At the HSE06@PBE level, orthorhombic Ga2B2N3As (Pmm2) shows a computed lowest direct band-gap energy E_dir of 2.401 eV.

According to PET-MAD-S 1.6+D3(BJ) (machine-learned potential), monoclinic ordered Mg0.5Zn0.5O (Cm) (ε_biax = -3% in the (001) plane, all other strains zero) has an elastic strain energy of 22.26 meV per atom and an average of the two in-plane principal stresses (tension taken as positive) of -10.80 GPa.

At the DFT-PBEsol level, tetragonal Rb4HCl3 (P4/mmm) ((100) in-plane biaxial strain of -1%) (remark: without LO-TO splitting) shows a highest phonon wavenumber at q = 0 (without LO–TO splitting) of 558 1/cm.

At the DFT-PBEsol level, orthorhombic ordered Al0.5In1.5SbN (Cmm2) (pressurized to 3 GPa) shows a cell parameter a of 6.608 Å, a lattice constant b of 8.465 Å, a cell length c of 5.985 Å, a ρ_calc of 6.379 g/cm3, an average nearest-neighbor distance ⟨dNN⟩ of 2.199 Å and a mean distance between the nitrogen site and the 4 closest atoms of 2.129 Å.

According to DFT-PBE, tetragonal TaWC2 (P4/mmm) has a bulk modulus B0 of 344 GPa.

According to DFT-PBEsol, hexagonal Pt2Ge (P6_3/mmc) has an average DOS within approximately ±0.2 eV of the Fermi level of 0.541 states/eV per atom.

According to MACE-MPA-0 (machine-learned potential), a two-dimensional structure of ordered Bi2Te1.5Se1.5 (in-plane strain: +1.5%, biaxial) has an elastic strain energy of 3.085 meV per atom and a mean in-plane stress (σxx + σyy)/2 (negative in compression) of 0.985 N/m.

According to DFT-PBEsol, trigonal Ta3B2Si (P-3m1) (ε_[0001] = +2.4%, uniaxial) has a computed electronic band gap of 0.00 eV.

At the PW91 level, δ′-NbN (P63/mmc) (remark: doubtful: it includes the strain energy of another functional's geometry) shows a formation energy per atom of -1.18 eV per atom. As measured, NbN (hexagonal) has a formation enthalpy of -56.8 kcal/mol.

At the MACE-MPA-0 (machine-learned potential) level, orthorhombic HfWSi4 (Cmmm) shows a bulk modulus B0 of 173 GPa.

According to DFT-PBEsol, cubic CuPtInPb (F-43m) has an average DOS within approximately ±0.2 eV of the Fermi level of 0.538 states/eV per atom and a Fermi-surface average of vF of 7.610 10⁵ m/s.

According to r2SCAN+D3(BJ), monoclinic ordered As2S1.5Te1.5 (C2/m) (pressurized to 3 GPa) has a mean atomic volume of 23.1 Å³/atom.

At the CHGNet 0.3.0 (machine-learned potential) level, tetragonal Th2SbN2 (I4/mmm) (remark: without LO-TO splitting) shows a highest phonon wavenumber at q = 0 (without LO–TO splitting) of 471 1/cm.

According to PET-OMat-S+D3(BJ) (machine-learned potential), monoclinic Sb6SeTe8 (Cm) (+2.4% [010]/[001] shear strain) has an elastic strain energy of 1.864 meV per atom and a shearing stress of 0.797 GPa.

At the HSE06@PBE level, monoclinic SnGeSi4O12 (C2) ((001) in-plane biaxial strain of +1%) shows a computed electronic band gap of 5.50 eV.

At the HSE06@PBE level, beta-Si3N4 (P63/m) (-1.2% biaxial strain in the (0001) plane) shows a computed electronic band gap of 5.56 eV. Measurements on unstrained Si3N4 (amorphous) find a band gap of 5.0 eV (stoichiometric).